{"compound": "monoclinic AsSBr", "space_group": "P21/m", "method": "r2SCAN+D3(BJ)", "cell volume per atom [Å3/atom]": 26}
{"compound": "BaIrNiCu", "space_group": "R3m", "method": "PET-OMat-S (machine-learned potential)", "cell volume per atom [Å3/atom]": 21}
{"compound": "trigonal BaSrPt2As2", "space_group": "P-3m1", "method": "SCAN+rVV10", "cell volume per atom [Å3/atom]": 24}
{"compound": "Li2MgCl4", "space_group": "Cmmm", "method": "PET-OMat-S (machine-learned potential)", "cell volume per atom [Å3/atom]": 20}
{"compound": "tetragonal C3Si7", "space_group": "I-4m2", "method": "GFN1-xTB (tight binding)", "cell volume per atom [Å3/atom]": 16}
{"compound": "Pt7Ni2", "space_group": "P-31m", "method": "r2SCAN+rVV10", "cell volume per atom [Å3/atom]": 14}
{"compound": "rhombohedral Zr3SeS5", "space_group": "R3", "method": "HSE06+D3(BJ)", "cell volume per atom [Å3/atom]": 22}
{"compound": "trigonal InAlPAs", "space_group": "P3m1", "system": "at 3 GPa", "method": "PET-MAD-S 1.6 (machine-learned potential)", "cell volume per atom [Å3/atom]": 23}